Computed values

| crystal | space group | system | method | remark | top optical phonon [cm⁻¹] |
|---|---|---|---|---|---|
| Zr4CoCu | Cmmm | - | HISS | without LO-TO splitting | 234 |
| monoclinic HfTaPd10 | C2/m | - | PBEsol | without LO-TO splitting | 225 |
| trigonal InGa3Te3S | P3m1 | at 0.5 GPa | rVV10 | without LO-TO splitting | 272 |
| cubic Sr2RuAlO6 | Fm-3m | +1.5% biaxial strain in the (001) plane | r²SCAN | not the ground state; without LO-TO splitting | 804 |
| cubic PdGaSn | F-43m | on the lattice of PdAlSn | PBEsol | without LO-TO splitting | 174 |
| CsNaIn2Br4 | P2/m | - | MACE-MPA-0 (machine-learned potential) | without LO-TO splitting | 124 |
| tetragonal RePd8 | I4/mmm | - | PBEsol | without LO-TO splitting | 223 |
| trigonal Rb2SnH6 | P-3m1 | - | r²SCAN | without LO-TO splitting | 1590 |
| orthorhombic InAl4N5 | Imm2 | -3% biaxial strain in the (001) plane | r²SCAN | without LO-TO splitting | 827 |
| TiCu3 | Pmmn | -3% uniaxial strain along [010], other dimensions held | PET-OMAD-S (machine-learned potential) | without LO-TO splitting | 284 |
| tetragonal Ga2AlAsSb2 | I-4m2 | -3% uniaxial strain along [110] | PET-OMat-S (machine-learned potential) | without LO-TO splitting | 251 |
| rhombohedral AuRhS2 | R-3m | - | HSE06 | without LO-TO splitting | 444 |
| orthorhombic Zr2NbIr2 | Immm | on the lattice of Zr2NbCo2 | HSE06 | without LO-TO splitting | 327 |
| hexagonal Rb2Ag2SeTe | P-6m2 | - | MACE-MPA-0 (machine-learned potential) | without LO-TO splitting | 155 |
| orthorhombic Sc2AgGa3 | Pmm2 | at 8 GPa | PET-OMat-S (machine-learned potential) | without LO-TO splitting | 272 |
| trigonal TaVMoS6 | P3m1 | - | r2SCAN+D3(BJ) | doubtful; without LO-TO splitting | 459 |
| tetragonal Mg2CdZnTe4 | P-4m2 | - | LDA+U | without LO-TO splitting | 293 |
| Na2Mg2PAs | P4mm | - | PET-OMAD-S (machine-learned potential) | without LO-TO splitting | 336 |
| tetragonal Mn2FeGa | P4/mmm | - | HSE06 | doubtful: it relaxed to a cell whose proportions differ from the given one's by over 8%; without LO-TO splitting | 237 |
| tetragonal SrCa2Zn | P4/mmm | - | HSE12s | without LO-TO splitting | 145 |
| TiTe2 | P63mc | - | HSE06+D3(BJ) | without LO-TO splitting | 317 |
| rhombohedral In3BNSb3 | R3m | - | PET-OMat-S (machine-learned potential) | without LO-TO splitting | 494 |
| trigonal Hf3VAl2C2 | P3m1 | - | PBEsol | without LO-TO splitting | 632 |
| orthorhombic TaW5 | Cmmm | - | SevenNet-l3i5 (machine-learned potential) | without LO-TO splitting | 193 |